Task: estimate the r2SCAN+D3(BJ)-ATM result for LaCuOTe (P4/nmm) (on the lattice of AcCuOTe).
Answer: static dielectric constant 24

Q: What does HSE give for LiZn2ScSe4 (I-42m) (at 1.5 GPa)?
A: The volume is 24 Å³/atom.

Task: estimate the r²SCAN result for IrCu8 (I4/mmm) (+1.5% uniaxial strain along [110]).
Answer: lattice constant a 7.656 Å, lattice constant c 3.638 Å, density 10.91 g/cm³, mean distance to the nearest neighbour 2.520 Å, shortest distance from Ir to its first shell of neighbours 2.571 Å and longest distance from Ir to its first shell of neighbours 2.595 Å

Task: estimate the GGA-PBEsol result for triclinic TlHHfF6 (P1).
Answer: shear modulus (Hill average) 3.47 GPa, Young's modulus (Hill average) 8.92 GPa, Poisson's ratio (Hill average) 0.286, longitudinal speed of sound in a polycrystal 1.515 km/s and transverse speed of sound in a polycrystal 0.829 km/s

Task: estimate the GGA-PBEsol result for MgZrRhIn (F-43m) (remark: doubtful: two programs disagree under PBEsol).
Answer: electron-phonon coupling constant λ 0.734

Q: What does SCAN+rVV10 give for hexagonal ZrTiC (P-62m)?
A: The formation energy is -0.4 eV/atom.

Q: What does r²SCAN give for NbRhPb (F-43m)?
A: The calculated band gap is 1.0 eV.

Q: What does r²SCAN give for monoclinic Cs2Cd2SnTe4 (C2/m) (-3% uniaxial strain along [100])?
A: The energy relative to the unstrained cell is 3.987 meV/atom and the uniaxial stress, positive in tension is -1.107 GPa.

Task: estimate the HISS result for orthorhombic Li2ZnSiS4 (Pmn21).
Answer: calculated band gap 4.7 eV
Experimentally, Li2ZnSiS4 (orthorhombic) has a band gap of 3.9 eV.

Q: What does HSE give for Cd3Zn2Al (Cmmm)?
A: The formation energy is 0.1 eV/atom.

Q: What does r2SCAN+D3(BJ) give for monoclinic Sb2Te2Se (P21/m)?
A: The mean electron effective mass is 0.19 m_e.

Task: estimate the DSH result for rhombohedral Ca2Y4SO7 (R3m) (on the lattice of Ca2In4SO7).
Answer: calculated smallest direct gap 5.842 eV